Simulation summary

At the r²SCAN level, orthorhombic Y2AlSi3 in Fmmm, no. 69 shows an unscreened plasma energy of the conduction electrons of 4.88 eV, a smallest principal Drude plasma energy ħω_p of 4.00 eV, an energy of the lowest-lying plasmon of 15.45 eV, a plasmonic quality factor −ε1/ε2 at 633 nm of 0.40, a total solar absorptance of an opaque surface of 36 % and a VLT (10 nm film) of 22 %. At the r²SCAN level, rhombohedral LaNiZn2 in R3m, no. 160 shows an unscreened plasma energy of the conduction electrons of 4.28 eV, a smallest principal Drude plasma energy ħω_p of 2.77 eV, an energy of the lowest-lying plasmon of 11.90 eV, a plasmonic quality factor −ε1/ε2 at 633 nm of 0.70, a total solar absorptance of an opaque surface of 37 % and a VLT (10 nm film) of 33 %. According to r²SCAN, cubic MgIrPdIn in F-43m, no. 216 has an unscreened plasma energy of the conduction electrons of 5.98 eV, an energy of the lowest-lying plasmon of 14.88 eV, a plasmonic quality factor −ε1/ε2 at 633 nm of 0.43, a total solar absorptance of an opaque surface of 35 %, a VLT (10 nm film) of 34 % and an interband ε2 averaged over 800–2500 nm of 27. At the r²SCAN level, orthorhombic Ca2IrSi3 in Fmmm, no. 69 shows an unscreened plasma energy of the conduction electrons of 3.53 eV, a smallest principal Drude plasma energy ħω_p of 1.62 eV, an energy of the lowest-lying plasmon of 14.47 eV, a total solar absorptance of an opaque surface of 50 %, a VLT (10 nm film) of 44 % and a bandwidth of hyperbolic dispersion of 0.01 eV. At the r²SCAN level, TmCo2Si2 in I4/mmm shows an unscreened plasma energy of the conduction electrons of 4.13 eV, a smallest principal Drude plasma energy ħω_p of 3.52 eV, an energy of the lowest-lying plasmon of 17.82 eV, a plasmonic quality factor −ε1/ε2 at 633 nm of 0.23, a total solar absorptance of an opaque surface of 44 % and a VLT (10 nm film) of 38 %. According to r²SCAN, tetragonal YMg2Ga in P4/mmm, no. 123 has an unscreened plasma energy of the conduction electrons of 4.90 eV, a smallest principal Drude plasma energy ħω_p of 4.17 eV, an energy of the lowest-lying plasmon of 12.85 eV, a total solar absorptance of an opaque surface of 38 %, a VLT (10 nm film) of 20 % and a bandwidth of hyperbolic dispersion of 0.00 eV. According to r²SCAN, Mn4CoRu3 in P4/mmm has an unscreened plasma energy of the conduction electrons of 4.29 eV, a smallest principal Drude plasma energy ħω_p of 3.76 eV, an energy of the lowest-lying plasmon of 9.77 eV, a total solar absorptance of an opaque surface of 38 %, a VLT (10 nm film) of 17 % and a bandwidth of hyperbolic dispersion of 0.00 eV. At the r²SCAN level, tetragonal Mg3Ag12Ga in P4/mmm, no. 123 shows an unscreened plasma energy of the conduction electrons of 7.67 eV, a smallest principal Drude plasma energy ħω_p of 7.41 eV, an energy of the lowest-lying plasmon of 7.47 eV, a plasmonic quality factor −ε1/ε2 at 633 nm of 4.1, a total solar absorptance of an opaque surface of 15 % and a VLT (10 nm film) of 50 %. According to r²SCAN, tetragonal Hf2Al3Ge3 in P-4m2, no. 115 has an unscreened plasma energy of the conduction electrons of 4.74 eV, a smallest principal Drude plasma energy ħω_p of 4.57 eV, an energy of the lowest-lying plasmon of 17.82 eV, a total solar absorptance of an opaque surface of 38 %, a VLT (10 nm film) of 15 % and a bandwidth of hyperbolic dispersion of 0.00 eV. At the r²SCAN level, Hf2IrPt in Cmcm shows an unscreened plasma energy of the conduction electrons of 4.01 eV, a smallest principal Drude plasma energy ħω_p of 1.93 eV, an energy of the lowest-lying plasmon of 14.57 eV, a total solar absorptance of an opaque surface of 46 %, a VLT (10 nm film) of 25 % and a bandwidth of hyperbolic dispersion of 0.00 eV. At the r²SCAN level, orthorhombic BaMgAg2Ga in Imm2, no. 44 shows an unscreened plasma energy of the conduction electrons of 4.39 eV, a smallest principal Drude plasma energy ħω_p of 3.32 eV, an energy of the lowest-lying plasmon of 8.77 eV, a plasmonic quality factor −ε1/ε2 at 633 nm of 0.88, a total solar absorptance of an opaque surface of 33 % and a VLT (10 nm film) of 35 %. According to r²SCAN, cubic YScNiRh in F-43m, no. 216 has an unscreened plasma energy of the conduction electrons of 5.72 eV, an energy of the lowest-lying plasmon of 11.94 eV, a plasmonic quality factor −ε1/ε2 at 633 nm of 0.22, a total solar absorptance of an opaque surface of 41 %, a VLT (10 nm film) of 45 % and an interband ε2 averaged over 800–2500 nm of 23.